Computed values

crystal & space group & method & result \\
\hline
MnCo2 & P-3m1 & r2SCAN+SOC & manganese orbital moment m_orb for S ∥ c 0.021 Bohr magnetons; mL(Mn) with spins along the a direction 0.015 Bohr magnetons \\
Cs3Hg2MnCl9 & R-3m & r2SCAN+SOC & mL(Mn) with the spin axis along [0.03 0.07 1] 0.005 Bohr magnetons; mL(Mn) with spins along the a direction 0.004 Bohr magnetons \\
K2BeVSe4 & Fddd & r2SCAN+SOC & selenium orbital moment m_orb for S ∥ c 0.004 Bohr magnetons \\
Ba3CaRu2O9 & P-3m1 & r2SCAN+SOC & ruthenium orbital moment m_orb for S ∥ c -0.015 Bohr magnetons; mL(Ru) with spins along the a direction -0.012 Bohr magnetons \\
Cr3Rh4Ir & I4/mmm & r2SCAN+SOC & rhodium orbital moment m_orb for S ∥ c 0.018 Bohr magnetons; iridium orbital moment m_orb for S ∥ c 0.138 Bohr magnetons; mL(Ir) with spins along the a direction 0.119 Bohr magnetons \\
Mn3Pd4Sn & I4/mmm & r2SCAN+SOC & tin orbital moment m_orb for S ∥ c 0.002 Bohr magnetons; mL(Sn) with spins along the a direction 0.002 Bohr magnetons \\
Mn2Co2NiPtAl2 & P-4m2 & r2SCAN+SOC & mL(Al) with spins along the a direction -0.002 Bohr magnetons \\
NbMnSi & Pnma & r2SCAN+SOC & μ_orb of Nb (spins ∥ b) -0.012 Bohr magnetons; μ_orb of Mn (spins ∥ b) 0.033 Bohr magnetons; mL(Nb) with spins along the a direction -0.010 Bohr magnetons; mL(Mn) with spins along the a direction 0.032 Bohr magnetons \\